HSE06 on r2SCAN+rVV10 geometries gives an isolated slab with 8 metal-atom layers built from bulk P21/c HfO₂ in the (011) orientation (at -1.5% biaxial strain, bare) (remark: not checked against measurements; the k-mesh can miss a band edge) an ionisation energy (mean of both faces) of 7.72 eV, an electron affinity (mean of both faces) of 2.03 eV and a theoretical band gap (counting any surface states) of 5.68 eV.